Si DB with Si_2O backbonding near the interface of HfO2/SiO2/Si(001), 0.6 Å into the Si from interface 1, the upper (001) face of Si against SiO2, total charge 0, reaction: Si• + H2 → Si-H + H / DFT-HSE06 (remark: one path at one site in one model; this method missed its lab check) / ΔE of reaction, isolated reactants to isolated products 1.01 eV
a Si dangling bond (backed by two Si and one O) near the interface of HfO2 on Si(001), 0.4 Å into the Si from interface 1, the upper (001) face of Si against HfO2, total charge 0, reaction: Si• + HCl → Si-Cl + H / HISS (remark: one path at one site in one model; an end point may not be fully relaxed; not checked against measurements) / ΔE of reaction, isolated reactants to isolated products 0.62 eV